{"formula": "TaW5Mo6", "sg": "Immm", "case": "(001) surface, 20.1 Å film", "xc": "SevenNet-l3i5 (machine-learned potential)", "surface energy [J/m²]": 3.0}
{"formula": "Ti₃ZnAl", "sg": "Cmcm, #63", "case": "(001) face, 7.8 Å film", "xc": "r2SCAN", "surface energy [J/m²]": 1.9}
{"formula": "MgHf₂C", "sg": "R3̄m, #166", "case": "(112̄0) face, 4.9 Å film", "xc": "HSE06", "remark": "doubtful: it includes the strain energy of another functional's geometry", "surface energy [J/m²]": 2.2}
{"formula": "Mg₂ZnSi", "sg": "Amm2, #38", "case": "(010) face, 7.8 Å film", "xc": "PET-OMAD-S (machine-learned potential)", "surface energy [J/m²]": 0.9}
{"formula": "Ti₃Ir₂NiInAl₂", "sg": "Amm2, #38", "case": "(010) face, 18.7 Å film", "xc": "SevenNet-l3i5 (machine-learned potential)", "surface energy [J/m²]": 2.1}
{"formula": "VNi2Al", "sg": "P4/mmm", "case": "(110) surface, 3.7 Å film", "xc": "PBEsol+SOC", "surface energy [J/m²]": 2.2}
{"formula": "Pt2NiCu3", "sg": "I41/amd", "case": "(001) surface, 16.5 Å film", "xc": "r2SCAN", "surface energy [J/m²]": 1.9}
{"formula": "TaCo₂Al₅", "sg": "I4/mmm, #139", "case": "(100) face, 5.8 Å film", "xc": "PET-OMat-S (machine-learned potential)", "surface energy [J/m²]": 2.0}
{"formula": "Ni₂Al₅", "sg": "C2/c, #15", "case": "(001) face, 9.9 Å film", "xc": "HSE06", "remark": "doubtful: it includes the strain energy of another functional's geometry", "surface energy [J/m²]": 1.7}
{"formula": "V5Mo2", "sg": "C2/m", "case": "(100) surface, 13.4 Å film", "xc": "r2SCAN+SOC", "remark": "doubtful: it includes the strain energy of another functional's geometry", "surface energy [J/m²]": 3.1}
{"formula": "ordered GaP₀.₅As₀.₅", "sg": "P2₁/m, #11", "case": "(010) face, 9.8 Å film", "xc": "HSE12", "remark": "doubtful: it includes the strain energy of another functional's geometry", "surface energy [J/m²]": 0.8}
{"formula": "LaBrI₂", "sg": "P2₁/m, #11", "case": "(001) face, 22.5 Å film", "xc": "HSE06", "surface energy [J/m²]": 0.0}
{"formula": "YSbS3", "sg": "P21/m", "case": "(010) surface, 10.1 Å film", "xc": "r2SCAN+SOC", "remark": "doubtful: it includes the strain energy of another functional's geometry", "surface energy [J/m²]": 0.4}
{"formula": "BaAu₃Bi₃", "sg": "P6₃/m, #176", "case": "(0001) face, 12.0 Å film", "xc": "PET-MAD-S 1.6 (machine-learned potential)", "surface energy [J/m²]": 0.4}
{"formula": "Hf2WGa2", "sg": "P4/mbm", "case": "(100) surface, 13.8 Å film", "xc": "r2SCAN+rVV10", "remark": "doubtful: it includes the strain energy of another functional's geometry", "surface energy [J/m²]": 2.9}
{"formula": "PtPdSi2", "sg": "Pmc21", "case": "(010) surface, 6.0 Å film", "xc": "LDA", "remark": "doubtful: it includes the strain energy of another functional's geometry", "surface energy [J/m²]": 2.5}
{"formula": "GaAl₅", "sg": "P3̄m1, #164", "case": "(101̄0) face, 9.9 Å film", "xc": "r2SCAN+D3(BJ)", "remark": "doubtful: it includes the strain energy of another functional's geometry", "surface energy [J/m²]": 1.2}
{"formula": "Pb₃S₂Se", "sg": "Immm, #71", "case": "(001) face, 12.7 Å film", "xc": "LDA", "remark": "doubtful: it includes the strain energy of another functional's geometry", "surface energy [J/m²]": 0.5}
{"formula": "SrMg4Ag2", "sg": "P42/mnm", "case": "(001) surface, 6.8 Å film", "xc": "PBEsol", "surface energy [J/m²]": 0.9}
{"formula": "Y₃PtGa₃Sn₂", "sg": "P6̄2m, #189", "case": "(101̄0) face, 18.8 Å film", "xc": "MACE-MPA-0 (machine-learned potential)", "surface energy [J/m²]": 0.8}
{"formula": "Li₂TlAsS₄", "sg": "I4̄2m, #121", "case": "(100) face, 9.9 Å film", "xc": "HSE12+SOC", "remark": "doubtful: it includes the strain energy of another functional's geometry", "surface energy [J/m²]": 0.2}
{"formula": "La₅CoAu₂", "sg": "Pbam, #55", "case": "(100) face, 13.5 Å film", "xc": "HSE06", "remark": "doubtful: it includes the strain energy of another functional's geometry", "surface energy [J/m²]": 0.6}
{"formula": "YNi₂In", "sg": "P6₃/mmc, #194", "case": "(101̄0) face, 7.5 Å film", "xc": "r2SCAN", "surface energy [J/m²]": 1.6}
{"formula": "Hf4SnGe", "sg": "P4/mcc", "case": "(101) surface, 8.4 Å film", "xc": "PBEsol", "surface energy [J/m²]": 1.9}
{"formula": "MgIr2Zn6", "sg": "R-3m", "case": "(11-20) surface, 10.9 Å film", "xc": "r2SCAN", "surface energy [J/m²]": 1.2}
{"formula": "La₅AuSn₂", "sg": "Pbam, #55", "case": "(010) face, 12.8 Å film", "xc": "CHGNet 0.3.0 (machine-learned potential)", "surface energy [J/m²]": 0.6}
{"formula": "Ga₅NP₄", "sg": "Imm2, #44", "case": "(100) face, 7.4 Å film", "xc": "PBEsol", "surface energy [J/m²]": 0.8}
{"formula": "LaFeO3", "sg": "R-3c", "case": "(11-20) surface, 10.9 Å film", "xc": "PBEsol", "surface energy [J/m²]": 1.0}
{"formula": "post-perovskite CaIrO₃", "case": "(110) face, 9.0 Å film", "xc": "r2SCAN", "remark": "doubtful: it includes the strain energy of another functional's geometry", "surface energy [J/m²]": 1.8}
{"formula": "PtCuAl₄", "sg": "C2/m, #12", "case": "(100) face, 6.7 Å film", "xc": "PET-OMat-S (machine-learned potential)", "surface energy [J/m²]": 1.2}
{"formula": "HfZr₂N", "sg": "Immm, #71", "case": "(010) face, 6.6 Å film", "xc": "PET-OMAD-S (machine-learned potential)", "surface energy [J/m²]": 1.6}
{"formula": "ScHfP₂", "sg": "R3̄m, #166", "case": "(101̄0) face, 5.3 Å film", "xc": "PBEsol", "surface energy [J/m²]": 2.2}